r2SCAN gives an Ar interstitial (Ar_{i}) in palladium (Fm-3m) (ground-state configuration, Ar kicks out Pd and occupies its site, 13 Pd neighbours, host Pd off lattice sites) (remark: run without spin, though r2SCAN would give the crystal moments; rough, from a coarse k-mesh) a defect relaxation volume of 39.1 Å^3.

PBEsol on HSE06 geometries gives Zn on Al's site next to a vacancy of N in wurtzite AlN (P63mc) (charge -1, spin 1/2, about Cs symmetry, nucleus: Al with 4 N at 1.87 to 1.90 Å, 5.9 Å from the atom with the most spin, mean of 2 alike) (remark: the isotropic part lacks core polarization) a ²⁷Al isotropic hyperfine coupling constant of 13.6 MHz and a b(²⁷Al) = (A_∥ − A_iso)/2 of 1.22 MHz.

r2SCAN gives an In atom (bonded to 5 O; 3.52 Å from the defect) at an O vacancy (charge 0; the missing O was bonded to 2 In and 1 Ga; nearest metals In at 1.6 Å, Ga at 1.7 Å, In at 2.2 Å, In at 3.1 Å and Zn at 3.5 Å) in amorphous In-Ga-Zn-O (In:Ga:Zn = 3:1:1) (remark: such values missed their lab check, which had only other elements; a learned potential made the glass) a ¹¹⁵In NMR quadrupolar coupling parameter C_Q of -232 MHz and a quadrupolar asymmetry of 0.38.

r2SCAN on r2SCAN+rVV10 geometries predicts that a C atom (bonded to 3 H and Ga; one of 2 alike) of intact adsorbed GaMe2(OiPr) on OH-terminated α-cristobalite SiO2(101) bearing 4.9 single Si–OH groups per square nanometer (surface coverage 0.61 nm⁻²) has a Bader atomic charge q(C) in the electronic ground state of -0.33 e, a Q_Bader of C (final state, incl. core-hole charge) of -1.23 e, an adsorbate's uptake of Bader electrons in response to core ionisation (overstates the charge transfer) of 0.07 and a spread of the C 1s initial-state shifts across like atoms (highest minus lowest) of 0.17 eV.

CCSD(T)//ωB97X-D3(BJ) gives the gas-phase dissociative ionization e⁻ + GeCl2(NMe3) → GeCl2 + NMe3⁺ + 2 e⁻ (remark: not checked against measurements) a thermochemical onset at 0 K of 9.04 eV.

RPBE on r2SCAN geometries gives Au migration by the vacancy mechanism in Ni2Al3 (P-3m1) (on Al's site, paired with a vacancy of Al) (remark: not checked against measurements; the host rearranges differently round the pair and the lone vacancy; in the lowest pair an atom of Ni has filled the Al vacancy and left its own site empty) a binding energy of the solute–vacancy pair (positive values mean binding) of 0.22 eV.

RPBE predicts that CdSe (F-43m) (in tension along [110], other stresses relaxed) (remark: not checked against measurements) has an engineering tensile strain at peak stress of 27.5 %.

r2SCAN+rVV10 predicts that an AsGaIn≡As• centre near the interface of Al2O3 on As-terminated In0.5Ga0.5As(001) (1.4 Å into the In0.5Ga0.5As from interface 2, the lower As-terminated (001) face of In0.5Ga0.5As against Al2O3, total charge 0, reaction: As-H + H′2 → As-H′ + HH′) (remark: one path at one site in one model; an end point may not be fully relaxed; the path dips below its start; not checked against measurements) has a reactant-state energy measured from the neutral passivated site and a gas-phase H2 molecule at infinite separation of 0.04 eV.

r2SCAN+rVV10 predicts that the etch step (*Si)GeCl3 + *Si-Cl → *Si-*Si + GeCl4(g), where the two that stay were already bonded before the step (GeCl4 leaving, with a neighbour's Cl; once the site has reacted with 2 HCl) on (2×1)-reconstructed Si0.5Ge0.5(100) surface with each dimer atom terminated by one chlorine atom (at the germanium atom originally bound to chlorine at 2.15, 2.15 and 2.15 Å and to silicon at 2.43 Å, with the 2.43 Å bond being cleaved, 1.22 nm² slab model) (remark: this method missed its lab check on barriers; includes the strain of a crowded layer; one random arrangement of the alloy) has an E_act of 1.87 eV and an effective barrier (largest energy rise from an earlier to a later state along the pathway, including desorption) of 1.95 eV.

LAK on r2SCAN geometries predicts that a Zn atom (bonded to 4 O; 2.43 Å from the defect) at interstitial H (charge -1; as a hydroxyl; nearest metals Zn at 2.2 Å, Zn at 2.4 Å, Zn at 2.4 Å, Zn at 2.5 Å and Zn at 2.6 Å) in a-Ga-Zn-O (cation ratio Ga:Zn = 1:2) (remark: such values missed their lab check; a learned potential made the glass; metals trap two of the electrons, and in HSE06 such forms are almost never as stable as charge +1; includes a lasting rearrangement of the glass; the sign means little, as η is near 1) has a ⁶⁷Zn quadrupolar coupling constant C_Q of 24.8 MHz.

PBE0-D3(BJ)/SMD//B3LYP-D4 with 12 explicit outer waters predicts that the acid ionization [WO(H2PO4)2(OH)2(H2O)](aq) ⇌ H⁺(aq) + [WO2(H2PO4)2(OH)(H2O)]⁻(aq) (ligand, in any protonation state: phosphate) (remark: the same calculation in ωB97M-V/SMD missed its lab check; the method's mean absolute error on like measurements is 2.2 log units) has a pKa value at 25 °C of 1.3.

r2SCAN+rVV10 gives the reaction Si-Si + NH3 → Si-NH2 + H-Si of one molecule with one Si-Si bond in amorphous hydrogenated silicon-rich nitride (SiN:H) with 13 atomic percent hydrogen (simulation cell Si52N56H16) (breaking one 2.6 Å bond picked to give a low-energy transition state, where the target Si bonds to 2 N and 2 Si and the outgoing Si to 1 N and 3 Si, making angles of 109°, 112° and 126° with the bond being broken) (remark: the glass is a bond-switching model) a zero-point correction ΔE_ZPE for the intact molecule adjacent to the bond before reaction (vs. isolated molecule and pristine glass) of 0.12 eV and a zero-point energy correction to the reaction energy (relative to the free gas and the empty glass) of 0.04 eV.

HSE06 predicts that Y incorporated on the Ga sublattice (Y_{Ga}) in zinc-blende gallium(III) phosphide (F-43m) (ground-state configuration in each charge state) (remark: not checked against measurements) has a one third of the trace of the isotropic elastic dipole tensor, Tr(P)/3, in the 0 charge state (positive if the defect expands the lattice) of 10.7 eV.

HSE06-D3//r2SCAN+rVV10 gives dicobalt hexacarbonyl tert-butylacetylene adsorbed on bare β-Si3N4(0001) (coverage 0.67 per nm², reacted: split into Co2C12H9O6 (on N and Si) and H (on N), 1 C-H bond opened) (remark: not checked against measurements; the surface is metastable, as it has a lower form; other products may be lower) a reactive adsorption energy from the gas (negative if exothermic) of -7.78 eV.

RPBE//r2SCAN+rVV10 gives the reaction 1/2 Br2(g) → Br(surface) on Br adsorbed on clean Ge(100)-p(2×2) with tilted dimers, 4.7 atoms/nm² (surface area of 1.28 nm² per cell) (remark: r2SCAN+rVV10 missed its lab check on metals) a mean ΔE_rxn from 3.1 nm⁻² up to this coverage of -1.41 eV.

PBEsol predicts that GB diffusion of Ta in the Σ5 (210)[001] symmetric tilt GB of fcc Cu (remark: the same calculation in r2SCAN missed its lab check) has a migration energy of the Ta interstitial or interstitialcy along [001] of 1.70 eV and a migration energy of the Ta interstitial or interstitialcy along [1-20] of 1.70 eV.

r2SCAN predicts that Ni-site Re in amorphous Ni55W45 (average over sites) (remark: not checked against measurements; a learned potential made the glass) has an E_f of the substitutional defect relative to bulk Re and bulk Ni of 0.25 eV.

r2SCAN+rVV10 predicts that one Cl atom on freestanding h-BN monolayer with a 4-atom nanopore (one B and its 3 nearest neighbours missing) (remark: barely checked against measurements) has an atomic binding energy at the strongest binding site (free-atom reference, exothermic positive) of 2.34 eV, an adsorption energy referenced to ½ Cl2, at the deepest site of -1.05 eV and a lowest-energy-site energy relative to adsorption on the pristine layer of -1.70 eV.

LAK on r2SCAN geometries predicts that an In atom (bonded to 6 O at 2.10 to 2.42 Å) in a-In-Ga-O (cation ratio In:Ga = 3:1) (melt-quench model no. 7, without defects) (remark: such values missed their lab check, which had only other elements; a learned potential made the glass; the sign means little, as η is near 1) has a ¹¹⁵In NMR quadrupolar coupling parameter C_Q of -222 MHz.

PBEsol gives Li/Ti co-doped rocksalt GaN with 2.08% Li and 4.17% Ti on the cation sites (relaxed lattice parameters and positions (zero stress), one Ga45Ti2LiN48 SQS, no configurational averaging) (remark: the same calculation in r2SCAN+rVV10 missed its lab check) a ΔE relative to wurtzite of 751.5 meV per formula unit.

r2SCAN+rVV10 predicts that MgCp2 adsorbed on bare cubic TaN(100), distorted (molecular adsorption, coverage 0.65 nm⁻²) (remark: this method missed its lab check; partly dissociated, with a bond stretched by over 18%; the thin slab distorts; the surface is metastable, as it has a lower form) has a binding energy to the surface (negative if bound) of -2.05 eV.

r2SCAN ΔSCF on r2SCAN+rVV10 geometries gives a surface Hf atom (bonded to 4 O, and to 2 F of the adsorbate; 0.8 Å below the adsorbate-free surface's top heavy atom) beside reacted SiF4 (split into F3Si (on Hf and O) and F (on Hf)) on pristine monoclinic HfO2(001) (surface coverage 0.95 nm⁻²) (remark: its lab check passed, but had no case like this; the surface is metastable, as it has a lower form; its calibration, in a metal, may not carry over; other products may be lower; less sure for a transition metal in a compound) an E_B(Hf 4f7/2) (adsorbate-free surface E_vac = 0, calibrated to one experimental line) of 22.42 eV.

HSE06 on r2SCAN geometries predicts that an O atom (bonded to 1 In and 3 Zn; 2.62 Å from the defect) at an O vacancy with one H 3.8 Å away (charge -1; as H on metal; the missing O was bonded to 3 In and 1 Zn; the metals nearest to the vacant site are Zn at 1.8 Å, In at 1.8 Å, In at 2.2 Å, Zn at 2.9 Å and In at 3.2 Å) in a-In-Zn-O (cation ratio In:Zn = 2:1) (remark: such values missed their lab check; a learned potential made the glass; it may ionize in a larger cell; metals trap two of the electrons, and in HSE06 such forms are almost never as stable as charge +1; the sign means little, as η is near 1) has a ¹⁷O quadrupolar coupling constant C_Q of -2.10 MHz.

HSE06 ΔSCF on r2SCAN+rVV10 geometries predicts that a surface Ga atom (bonded to 5 O, and to Cl of the adsorbate; 1.7 Å below the adsorbate-free surface's top heavy atom) beside reacted HCl (split into Cl (on Ga) and H (on O)) on hydroxylated β-Ga2O3(010), with 5.8 terminal OH and 5.8 bridging OH per nm² (coverage 0.73 per nm²) (remark: its lab check passed, but had no case like this; its calibration, in a metal, may not carry over; other products may be lower) has an E_B(Ga 2p3/2) (adsorbate-free surface E_vac = 0, calibrated to one experimental line) of 1122.65 eV.